Simulation summary

* CH3CHC(O)CHCCHCHC(ads) → CH3CHC(O)CHC(ads) + CHCHC(ads) on Ru(0001): optB88-vdW//rev-vdW-DF2 (remark: not checked against measurements) reaction energy (each species adsorbed separately) 0.24 eV